the gas-phase dissociation ZnCl2(AsH3) → ZnCl(AsH3) + Cl
functional: CCSD(T)//ωB97X-D3(BJ)
remark: not checked against measurements
bond dissociation energy at 0 K: 4.56 eV

the gas-phase dissociation AsH(NHMe)2 → AsH(NHMe) + NHMe
functional: CCSD(T)//ωB97X-D3(BJ)
remark: not checked against measurements
bond dissociation energy at 0 K: 2.64 eV

gas-phase Ru(CO)(PF3) fragmentation yielding Ru(PF3) and CO
functional: CCSD(T)//ωB97X-D3(BJ)
remark: not checked against measurements; some of this molecule's thresholds have a large triples correction; a ground state's spin is unsure
bond dissociation energy at 0 K: 1.98 eV

the gas-phase dissociation SiCl(OMe)2 → Si(OMe)2 + Cl
functional: B2GP-PLYP-D3(BJ)//ωB97X-D3(BJ)
remark: not checked against measurements
bond dissociation energy at 0 K: 2.72 eV

the gas-phase dissociation SnH2Me2 → SnHMe2 + H
functional: B2GP-PLYP-D3(BJ)//ωB97X-D3(BJ)
remark: not checked against measurements
bond dissociation energy at 0 K: 3.16 eV

gas-phase dissociation SiBr(NMe2)2 → Si(NMe2)2 + Br
functional: B2GP-PLYP-D3(BJ)//ωB97X-D3(BJ)
remark: not checked against measurements
bond dissociation energy at 0 K: 2.24 eV

the gas-phase dissociation TiMeF3 → TiF3 + CH3
functional: PBE0-D3(BJ)//ωB97X-D3(BJ)
remark: not checked against measurements
bond dissociation energy at 0 K: 2.40 eV

gas-phase dissociation NEtMe → CH3CH2NCH2 + H, parent molecule: ethylmethylaminyl radical
functional: r2SCAN-D4//ωB97X-D3(BJ)
remark: not checked against measurements
bond dissociation energy at 0 K: 1.66 eV